Calculated properties

## TlKH₂Br₄ (space group I422, No. 97)
B3LYP results
bulk modulus: 11 GPa